Computed values

At the DFT (LDA) level, Zn substituting for Ga in ScAg2GaS4 (I-4) (1 in 5) shows a computed widest gap near the Fermi level of 1.733 eV and a computed gap between filled and empty levels of 0.000 eV.
According to DFT (r2SCAN), the point defect Al_{Mn} (9-fold site) in triclinic Mn2Ca2O2SSe (P1, no. 1) (substituted fraction x = 1/8) has a net spin moment of the cell of 4 μB and a largest spin moment on one atom of 4.020 μB.
According to r2SCAN+rVV10, the point defect Se_{Ni}^× in trigonal Ni3RhSe8 (P-3m1, no. 164) (36-atom supercell, elemental reference states) (remark: doubtful: it includes the strain energy of another functional's geometry) has a defect formation energy of 1.83 eV.
At the DFT (r2SCAN) level, the (11-20) surface plane of hexagonal ZnPtSr (P6_3/mmc, no. 194) (film thickness 6.5 Å) (remark: doubtful) shows a density of states within about 0.2 eV of the Fermi level of 0.418 states/eV per atom.
According to r2SCAN+SOC, trigonal Zn3Cu2Ni (P-3m1, no. 164) has a density of states within about 0.4 eV of the Fermi level of 0.337 states/eV per atom.
At the hybrid DFT (HSE06) level, triclinic Ti3ZrMg4O12 (P-1, no. 2) (remark: doubtful) shows a mean electron mass of 0.98 electron masses.
At the DFT-PBEsol level, VFe5C2 (P21) shows a net moment of 0.45 μB per atom.
According to DFT (r2SCAN), the point defect Va_{Mo}^× in tetragonal MoHfSi4 (P4/mmm, no. 123) (24-atom supercell, elemental reference states) has a defect formation energy of 4.38 eV.
At the DFT-PBEsol level, the (101) surface plane of tetragonal Fe4RuZr5 (P4/mmm, no. 123) (film thickness 6.2 Å) shows a mean distance to the nearest neighbour of 2.576 Å, a distance between the film's outermost nuclei of 5.342 Å and a shortest distance between two atoms of 2.435 Å.
At the GAM level, Ni substituting for Co in TaMnCoGa (F-43m) (1 in 8) (remark: doubtful: it includes the strain energy of another functional's geometry) shows a substitution energy of 0.21 eV.
At the DFT-PBEsol level, tetragonal GaZnPt12Ti2 (I4/mmm, no. 139) shows a computed band gap of 0.00 eV.
At the DFT (r2SCAN) level, the point defect Va_{Zn}^× in tetragonal Al4ZnTi5 (P4/mmm, no. 123) (40-atom supercell) shows a mean outward shift of the defect site's first shell of neighbours of -0.012 Å and a largest shift of a host atom of 0.056 Å.